{"compound": "TaNaBr₆", "space_group": "No. 12", "method": "HSE06+D3", "average layer-to-layer distance [Å]": 5.784}
{"compound": "HgYb", "space_group": "No. 221", "method": "MS-PBEl", "remark": "4f levels left out", "calculated E_gap [eV]": 0.00}
{"compound": "(1 0 0)-oriented ZnBeS₂ surface", "space_group": "No. 33", "system": "12.4 Å film", "method": "DFT-PBEsol", "γ_surf [J/m2]": 0.56}
{"compound": "(1 1 0)-oriented Au₂ScMg surface", "space_group": "No. 225", "system": "9.3 Å film", "method": "r2SCAN+SOC", "remark": "doubtful: it includes the strain energy of another functional's geometry", "γ_surf [J/m2]": 1.15}
{"compound": "InAg₂Y₅", "space_group": "No. 140", "system": "Vac_Y⁰ (14-fold site), 32-atom cell, from the pure elements", "method": "hybrid DFT (HSE06)", "remark": "doubtful: it includes the strain energy of another functional's geometry", "defect formation enthalpy ΔH_f [eV]": 1.62}
{"compound": "Sb₃SeS₂", "space_group": "No. 1", "method": "HSE06+D3(BJ)", "remark": "doubtful: it includes the strain energy of another functional's geometry", "ΔE_f [eV atom⁻¹]": -0.13}
{"compound": "HgGa2Po4", "space_group": "I-42m", "system": "(101) surface, 5.5 Å film", "method": "hybrid DFT (HSE06)", "calculated E_g (direct) [eV]": 1.685}
{"compound": "AlZrMg", "space_group": "No. 189", "method": "DFT (LDA)", "DOS within ~0.2 eV of E_F [states/eV per atom]": 0.551}